First-principles data

* cubic Ir2P (#225), Se incorporated on the P sublattice, 1 in every 8 substituted: DFT-PBE substitution energy 2.9 eV
* CdI2-type MgI2, Br incorporated on the I sublattice, 1 in every 18 substituted: r²SCAN+D3(BJ) cell parameter a 4.132 angstrom, c lattice constant 6.888 angstrom, mean dopant-site bond length (CN = 3) 2.720 angstrom, ΔV_atom/V_atom -1.008 %
* rhombohedral La2InScO6 (#146): optB88-vdW E_f -3.3 eV per atom
* monoclinic Hf2Ti4C3N3 (#5): DFT-PBE D(E) averaged from about 0.4 eV below to about 0.4 eV above EF 0.312 states/eV per atom
* eta-AuSn4 (#68), (001)-oriented surface, film thickness 6.5 Å: SevenNet-l3i5 (machine-learned potential) surface energy 0.3 J m⁻²
* monoclinic TiAl3 (#12), Na incorporated on the Ti sublattice, 1 in every 8 substituted: DFT-PBE D(E) averaged from about 0.4 eV below to about 0.4 eV above EF 0.362 states/eV per atom
* orthorhombic Co2PtPd (#47): EAM (force field) lowest optical phonon frequency at Γ (imaginary shown as negative) 87.42 1/cm
* orthorhombic HAlO2 (#36), two-dimensional crystal, 1 layer thick: r²SCAN+rVV10 calculated Eg^dir 5.013 eV